Computed values

| Formula | System | Theory | Remark | Shortest bond length Si-Si [Å] | Longest bond length Si-Si [Å] | Bond length Si-Cl (to the adsorbate) [Å] |
|---|---|---|---|---|---|---|
| Si(100)-(2×1), with one F on each dimer atom | surface Si atom (bonded to 3 Si, and to Cl of the adsorbate; 1.5 Å below the adsorbate-free surface's top heavy atom) beside reacted HfCl4 (split into Cl3FHf (with F from the slab, on F) and Cl (on Si)), coverage 0.85 per nm² | r2SCAN+rVV10 | other products may be lower | 2.35 | 2.41 | 2.05 |